DFT results

HP-LaPdSn; r²SCAN, intrinsic part, bands filled at 300 K; spin Hall conductivity in r2SCAN with the spin along its own flow 6 ħ/e S/cm; spin Hall conductivity in r2SCAN -65 ħ/e S/cm
half-Heusler MgAgSb, (100) face; r²SCAN; work function 4.12 eV
AuCu3-type ScIn3 (Pm-3m); r²SCAN+rVV10, with independent particles; film's extinction coefficient k at 248 nm 3.06; film's refractive index n at 248 nm 1.21
Hf2ZnC (Cmcm), (010) surface; r²SCAN; surface energy 1.69 J/m2
PbZrO4 (#88); r²SCAN+rVV10; volume 12.1 Å³/atom
ordered In1.5Al0.5O3 (#146); r²SCAN; bulk modulus 189 GPa
Ti3Ta2C4 (#12); r²SCAN; phonon-limited resistivity at 300 K 28.9 μΩ cm
hexagonal La2O2S (P-3m1), temperature: 300; PBEsol; lattice thermal conductivity in its best direction at 300 K by the Boltzmann equation in PBEsol 12.18 W/(m K); mean lattice thermal conductivity with one isotope of each element at 300 K by the Boltzmann equation in PBEsol 11.05 W/(m K); share of the heat-carrying phonons' scattering that is by four-phonon collisions at 300 K by the Boltzmann equation in PBEsol 3.7 %; free path beyond which half of the heat is carried at 300 K by the Boltzmann equation in PBEsol 72.7 nm; lattice thermal conductivity along a at 300 K by the Boltzmann equation in PBEsol 12.18 W/(m K); lattice thermal conductivity along b at 300 K by the Boltzmann equation in PBEsol 12.18 W/(m K); vs experiment: thermal conductivity 0.05 W/(cm K) (hexagonal, single crystal)
D023-ZrGa3; isotropic Eliashberg theory in r²SCAN; superconducting temperature by isotropic Eliashberg theory in r2SCAN, with any correction for spin-orbit coupling 0.0 K
CsKTiO3 (#15), (11-1) face; r²SCAN; surface energy 0.37 J/m2
α-PbO2-type TiO2; Boltzmann equation in r²SCAN; share of the lattice thermal conductivity that is tunnelling between modes at 300 K by the Boltzmann equation in r2SCAN 9.90 %; ratio of the best direction's lattice thermal conductivity to the worst's at 300 K by the Boltzmann equation in r2SCAN 1.62; lattice thermal conductivity in its worst direction at 300 K by the Boltzmann equation in r2SCAN 5.61 W/(m K); mean width of the phonons, as a share of their frequency, at 300 K by the Boltzmann equation in r2SCAN 2.78 %; mean lattice thermal conductivity at 300 K by the Boltzmann equation in r2SCAN 7.58 W/(m K); mean lattice thermal conductivity in r2SCAN at 300 K in grains of 20 nm 4.16 W/(m K); vs experiment: TiO2 (phase not stated): thermal conductivity 0.09 W/(cm K) (273 K)
BaCu2Te2 (Pnma), temperature: 300; Boltzmann equation in PET-MAD, on a structure that the potential relaxed and DFT didn't; share of the lattice thermal conductivity that is tunnelling between modes at 300 K by the Boltzmann equation in a learned potential 26.69 %; share of the heat-carrying phonons' scattering that is by four-phonon collisions at 300 K by the Boltzmann equation in a learned potential 15.6 %; free path beyond which half of the heat is carried at 300 K by the Boltzmann equation in a learned potential 9.2 nm; lattice thermal conductivity along a at 300 K by the Boltzmann equation in a learned potential 0.63 W/(m K); lattice thermal conductivity along b at 300 K by the Boltzmann equation in a learned potential 0.82 W/(m K); lattice thermal conductivity along c at 300 K by the Boltzmann equation in a learned potential 0.53 W/(m K); vs experiment: thermal conductivity 2.3 W/(m K) (α-BaCu2S2 type, 300 K, as-prepared, degenerate semiconductor), thermal conductivity 0.9 W/(m K) (α-BaCu2S2 type, 298 K, without added Cu)
Gd7Ni2Te2 (Imm2); r²SCAN; formation energy -0.70 eV/atom
Cu2HgSiTe3S (#8); r²SCAN's bands fitted to HSE06's (with spin-orbit coupling); band gap of the bands used, in HSE06 with spin-orbit coupling 0.80 eV
Ag3TiTe4 (#65); r²SCAN+rVV10; formation energy -0.25 eV/atom
orthorhombic ZnGeN2 (Pna21); r²SCAN; density 6.07 g/cm³; energy above competing phases -229 meV/atom; cohesive energy 4.07 eV/atom